reaction in which aqueous F⁻ cleaves the Si-H bond of SiHF2-H, 3 additional explicit water molecules, 1 M etchant, associative mechanism / PBE0-D3(BJ)/SMD//B3LYP-D4 (remark: this method missed its lab check) / Gibbs free energy barrier at 25 °C (largest rise from the reactants or any preceding minimum) 84.4 kJ/mol / log10 of the Eyring rate constant per bond (s⁻¹) at 25 °C and 1 M etchant -2.0
180° domain wall on (010) in polar orthorhombic (Pca21) Hf0.958Si0.042O2, tetragonal order parameter not reversed, polar layers in phase, one randomly generated arrangement with 216 sites / LDA on r2SCAN+rVV10 geometries (remark: not checked against measurements; the walls aren't all flat) / γDW 180 mJ/m² / mean barrier for the wall to move one step, held flat (with oxygen staying in its cation tetrahedron) 117 mJ/m²
amorphous indium gallium zinc oxide with an atomic ratio of In:Ga:Zn = 1:3:6, Zn atom (neighbours O at 1.85, 1.91 and 2.02 Å; H at 1.76 Å; nearest metal Zn at 2.85 Å; 1.76 Å from the defect) at interstitial H (charge 0; as H on metal; nearest metals Zn at 1.8 Å, Zn at 1.8 Å, Ga at 2.4 Å, Ga at 2.7 Å and Zn at 3.0 Å) / r2SCAN meta-GGA (remark: a learned potential made the glass; the structure isn't a minimum in HSE06; this form is never the stable one in HSE06) / l = 0 component of the spin population in the atom's PAW augmentation sphere -0.010 electrons / p-orbital spin population in the atom's PAW sphere 0.014 electrons / nd↑ − nd↓ in the atom's PAW sphere 0.056 electrons
AlEt3 adsorbed on bare α-Al2O3(0001), coverage 0.73 per nm², reacted: split into AlC2H5 (on O) and 2 × C2H5 (on Al), 2 Al-C bonds opened / HSE06-D3//r2SCAN+rVV10 (remark: not checked against measurements; counts from the monomer, though the vapour can be largely dimers; other products may be lower) / energy change on reactive adsorption of the gas-phase molecule (negative if exothermic) -4.90 eV
bare (0001) face of cobalt, reaction Hf(NMe2)4 → Hf(NMe2)3* + NMe2* (Hf(NMe2)4 = tetrakis(dimethylamido)hafnium) at a full inhibitor layer of acetylacetone (enol) (bound by Hacac → C5H7O2* + ½ H2; 2.7 per nm²), less one molecule per cell,, in-plane cell area 1.47 nm² / r2SCAN+rVV10 (remark: an unconfirmed saddle; the inhibitors move aside, over an unknown barrier) / transition-state Bader charge of the reacting Hf atom 2.44 e / transition-state Bader charge of the reacting N atom -1.12 e
amorphous indium gallium zinc oxide with an atomic ratio of In:Ga:Zn = 3:1:2, O atom (bonded to 3 In and 1 Zn; 3.11 Å from the defect) at an O vacancy holding one H (charge -1; as H on metal; the missing O was bonded to 2 In and 2 Zn; nearest metals In at 1.3 Å, In at 1.7 Å, In at 2.8 Å, Zn at 3.8 Å and Ga at 3.8 Å) / LAK on r2SCAN geometries (remark: such values missed their lab check; a learned potential made the glass; metals trap two of the electrons, and in HSE06 such forms are almost never as stable as charge +1; the sign means little, as η is near 1) / ¹⁷O C_Q 1.71 MHz
H2O adsorbed on Mo(110), with half a layer of O in threefold hollows (2×1), coverage 0.89 per nm², intact / r2SCAN+rVV10 (remark: not checked against measurements) / adsorption energy E_ads (negative = exothermic) -0.78 eV
Al in place of one Si atom 5.1 Å below the Si-terminated C49-TiSi2(021) surface, axes a < c < b / r2SCAN+rVV10 on rescaled rev-vdW-DF2 geometries (remark: the same calculation in rev-vdW-DF2 missed its lab check on pure metals; the real surface would probably be partly covered by its own adatoms) / formation energy of substitutional Al on the Si site (referenced to the elemental solids) 0.14 eV
the aqueous equilibrium [Co(H2O)6]²⁺ + C4H4NO2⁻ ⇌ [Co(C4H4NO2)(H2O)5]⁺ + H2O, ligand, in any protonation state: succinimidate / PBE0-D3(BJ)/SMD//B3LYP-D4 with 12 explicit outer waters (remark: the same calculation in ωB97M-V/SMD missed its lab check; the method's mean absolute error on like measurements is 2.2 log units; a structure keeps a stray imaginary mode) / common logarithm of the equilibrium binding constant at 25 °C 9.1
amorphous SiO2 surface with an OH density of 4.1 nm⁻², HfCl4 adsorbed on a full inhibitor layer of acetic acid (bound by AcOH + OH* → C2H3O2* + H2O; 3.4 per nm²), in-plane cell area 1.45 nm² / transition-state theory on HSE06-D3(BJ)//r2SCAN+rVV10 (remark: not checked against measurements; one patch of a glass that a learned potential made; the slab has a lower form; with estimated vibrations) / activation energy of non-dissociative desorption at 250 °C (Arrhenius) 1.37 eV / lg(k_des/s⁻¹), molecular desorption, T = 150 °C 1.5 / lg(k_des/s⁻¹), molecular desorption, T = 250 °C 4.6 / lg(k_des/s⁻¹), molecular desorption, T = 350 °C 6.7
pair of neutral Mn and In atoms in vacuum, lowest unrestricted SCF solution located / scalar-relativistic MP2 (remark: unlike r2SCAN's) / 2M_S at R = 0.3 Å 0.00 / 2M_S at R = 1.1 Å 0.00 / 2M_S at R = 1.2 Å 0.00 / 2M_S at R = 1.3 Å 0.00 / 2M_S at R = 2 Å 8
one Br atom filling a monovacancy 4.6 Å beneath the Nb(110) surface / BEEF-vdW on rescaled rev-vdW-DF2 geometries (remark: the same calculation in rev-vdW-DF2 missed its lab check on pure metals) / energy to replace one niobium atom with bromine, referred to gaseous HBr less half a molecule of H2 and to solid niobium 1.86 eV
bare Pt(111), ordered monolayer of the thiol C4H10S (R-SH → RS* + ½ H2, R = butyl), 4.28 molecules per nm², 2 per cell / rev-vdW-DF2 (remark: not checked against measurements) / SAM formation energy per molecule vs the unfunctionalized surface and gas-phase precursor (negative if exothermic) -1.79 eV / SAM formation energy per area vs the unfunctionalized surface and gas-phase precursor (favorable when negative) -7.7 eV/nm² / work function of the bare surface 5.99 eV
dissociation of adsorbed SiH2OC(CF3)(CHC(CF3)(O)) into adsorbed SiHOC(CF3)(CHC(CF3)(O)) and an adsorbed H atom on the (111) surface of Ir / harmonic transition-state theory on r2SCAN+rVV10//rev-vdW-DF2 (remark: the same calculation in rev-vdW-DF2 missed its lab check on barriers; no saddle was found on the path) / log10 kb (s⁻¹ per site, unit coverages) at 300 °C 3.4
gaseous GeH2Et, name: ethyldihydridogermanium / binary-encounter-Bethe (BEB) theory on Hartree-Fock orbitals with an ωB97M-V threshold (remark: not checked against measurements) / total electron-impact ionization cross section at the peak 10.0 Å² / E(σ_max) for electron-impact ionization 65 eV
the gas-phase dissociative electron attachment e⁻ + CHFClI → CHFCl⁻ + I / ωB97M-V//ωB97X-D3(BJ) (remark: not checked against measurements) / thermochemical reaction threshold ΔE(0 K) 0.85 eV
adsorbed SiH2I2 on amorphous InGaZnO4 at an OH coverage of 6.9 groups per nm², non-dissociative adsorption, θ = 0.86 nm⁻² / RPBE-D3//r2SCAN+rVV10 (remark: not checked against measurements; one small patch, and a learned potential made the glass; the surface is metastable, as it has a lower form; at best metastable, as a reacted form is lower in r2SCAN+rVV10) / adsorption energy E_ads (negative = exothermic) -0.82 eV
amorphous WO3 with an OH density of 4.1 nm⁻², as a model of native W oxide, reaction O-H* + Hf(NMe2)4 → O-Hf(NMe2)3* + HNMe2 (Hf(NMe2)4 = tetrakis(dimethylamido)hafnium) at a full inhibitor layer of trimethoxy(propyl)silane (bound by Si(nPr)(OMe)3 + H* → SiC5H13O2* + CH4O; 2.0 per nm²), 1.46 nm² surface unit cell, gas-phase pressure of 10 Pa / transition-state theory on r2SCAN+rVV10 (remark: not checked against measurements; from a constrained structure, not a true saddle; its electronic state is in doubt; one patch of a glass that a learned potential made; with estimated vibrations) / lg(r_net / s⁻¹) per site, competing pathways excluded, T = 150 °C -10.8 / lg(r_net / s⁻¹) per site, competing pathways excluded, T = 250 °C -9.8 / lg(r_net / s⁻¹) per site, competing pathways excluded, T = 350 °C -9.1
native copper oxide modeled as Cu2O(100) with 5.6 bridging OH nm⁻², reaction O-H* + HfCpCl3 → O-HfCl3* + CpH (HfCpCl3 = trichloro(cyclopentadienyl)hafnium), 1.43 nm² surface unit cell, gas-phase pressure of 10 Pa / transition-state theory on optB88-vdW//r2SCAN+rVV10 (remark: r2SCAN+rVV10 missed its lab check on sticking probabilities; includes a rearrangement of the surface; with estimated vibrations) / lg(r_net / s⁻¹) per site, competing pathways excluded, T = 150 °C 2.7 / lg(r_net / s⁻¹) per site, competing pathways excluded, T = 250 °C 2.0 / lg(r_net / s⁻¹) per site, competing pathways excluded, T = 350 °C 1.4 / lg(r_net / s⁻¹) per site, competing pathways excluded, T = 450 °C 1.0
Cl-terminated Si(100)-(2×1), one Cl per surface dimer atom, SiH4 adsorbed, in-plane cell area 1.18 nm² / optB88-vdW//r2SCAN+rVV10 (remark: not checked against measurements) / ΔE_ads for the molecularly adsorbed state (negative = stable) -0.20 eV
antipolar orthorhombic (Pbca) ZrO2, clamped to the polar phase's (001) plane at +1% biaxial strain, in its own lowest orientation / r2SCAN+rVV10 / volume/cation 33.97 Å³ / in-plane film stress, averaged over the two in-plane directions (tensile > 0) 3.6 GPa
amorphous indium gallium zinc oxide with an atomic ratio of In:Ga:Zn = 2:1:3, O atom (of a hydroxyl; neighbours Zn at 2.03 Å (which has 3 O), Zn at 2.08 Å (5 O), Zn at 2.09 Å (4 O), Zn at 2.20 Å (5 O); H at 1.059 Å; 1.06 Å from the defect) at interstitial H (charge -1; as a hydroxyl; nearest metals Zn at 2.3 Å, Zn at 2.4 Å, Zn at 2.5 Å, In at 2.5 Å and Zn at 2.7 Å) / r2SCAN ΔSCF (remark: a learned potential made the glass; it may ionize in a larger cell; metals trap two of the electrons, and in HSE06 such forms are almost never as stable as charge +1; includes a lasting rearrangement of the glass; without the cell's charged background, about 0.2 eV higher per unit of positive charge) / O 1s chemical shift in binding energy, referenced to the average of all O sites in the defect-free film -0.05 eV
clean Ga-adatom GaN(0001)-(2×2) surface, reaction CH4(g) → CH3* + H* (dissociative adsorption; CH3 goes to the Ga rest atom and H to the Ga adatom) at an adatom and the nearest rest atom (bare Ga and bare Ga), in-plane supercell area 1.05 nm² / transition-state theory on rev-vdW-DF2//r2SCAN+rVV10 (remark: r2SCAN+rVV10 missed its lab check on barriers) / log10(rate/s⁻¹) per free site from the gas at 1 Torr, 700 °C -1.7 / log10(rate/s⁻¹) per free site from the gas at 1 Torr, 900 °C -0.8 / log10(rate/s⁻¹) per free site from the gas at 1 Torr, 1100 °C -0.1
a-Si2N2O (NH2: 1.7 nm⁻², OH: 3.4 nm⁻², NH: 3.4 nm⁻²), reaction N-H* + SiH3Cl → N-SiH3* + HCl, 1.18 nm² surface unit cell, gas-phase pressure of 10 Pa / transition-state theory on ωB97M-V//r2SCAN+rVV10 (remark: r2SCAN+rVV10 missed its lab check on sticking probabilities; its edge-sharing tetrahedra may be unusually reactive; one patch of a glass that a learned potential made; the saddle may be that of another motion; the slab has a lower form) / log10 of the first-order rate constant for reaction of the adsorbed species, in s⁻¹, at 250 °C 4.3
amorphous indium gallium zinc oxide with an atomic ratio of In:Ga:Zn = 4:2:3, Zn atom (bonded to 4 O; 3.89 Å from the defect) at an O vacancy holding two H (charge 0; as two H on metals; the missing O was bonded to 3 In; nearest metals In at 1.9 Å, In at 2.2 Å, In at 2.3 Å, Zn at 2.9 Å and Zn at 3.2 Å) / HSE06 on r2SCAN geometries (remark: such values missed their lab check; a learned potential made the glass) / nuclear quadrupole coupling constant C_Q of ⁶⁷Zn 15.8 MHz
Cd-doped InP (F-43m, 6.1×10²⁰ cm⁻³, 3.12% of In sites substituted), regular array of uncharged dopant atoms, r2SCAN+rVV10-optimized cell of the undoped host, spin-orbit effects omitted / TASK on r2SCAN geometries (remark: not checked against measurements) / εv − εF for the undoped host with a jellium background at matched hole concentration 0.182 eV
gaseous ZnF / ωB97M-V//PBE0-D3(BJ) / ground-state multiplicity 2
elementary step RhH(PF3)2* + H* → Rh(PF3)2* + H2* on Rh(111) / harmonic transition-state theory on rev-vdW-DF2 (remark: this method missed its lab check on barriers; the barrier may be far too high, as the path may not begin at the reactant's lowest pose; no saddle was found on the path) / log10 kb (s⁻¹ per site, unit coverages) at 300 °C 12.3
wurtzite AlN with Mg on 16.7% of the cation sites and Ta on 8.33% of the cation sites, (0001) film at +1% biaxial strain, one quasi-random Al36Mg8Ta4N48 cell / DFT (PBEsol) (remark: the same calculation in r2SCAN+rVV10 missed its lab check) / thickness-extensional coupling factor squared, k_t² 16.8 %
cobalt disilicide (CoSi2) (space group Fm-3m), fluorite-type structure, under a constant hydrostatic pressure of 8 GPa, in shear on (001) along [110], other stresses relaxed, stress and strain counted from the hydrostatic state / r2SCAN meta-GGA / ρv² of the slowest elastic wave under 10.5% shear strain 13.2 GPa
grain boundary diffusion of O along the Σ3(112)[1-10] symmetric tilt boundary of fcc Al / DFT (PBEsol) (remark: the same calculation in r2SCAN missed its lab check) / relative energy of substitutional O, referenced to the most stable O state there 0.59 eV / interstitial O energy relative to the most stable O site there 0.00 eV
thermal ALD Ru on Ru(0001), pulse sequence [RuCl2(CO)3]2 → H2O, doses: 10 Pa for 2 s then 100 Pa for 10 s, with 5 s purges / a mean-field microkinetic model on optB88-vdW//rev-vdW-DF2 (worse than guessing on published processes) (remark: this model missed its lab check; the model has no sink for the precursor's carbon, so any that stays limits growth; no growth of Ru, with solid RuO2 favoured; that may be false, as this functional puts deposition too far uphill) / net Ru loading per cycle at T = 300 °C 0.00 atoms/nm² / net Ru loading per cycle at T = 400 °C 0.00 atoms/nm²